DFT results

r²SCAN+U run on Mn3Al2Si3O12 [Ia-3d] finished: theoretical least direct gap = 4.45 eV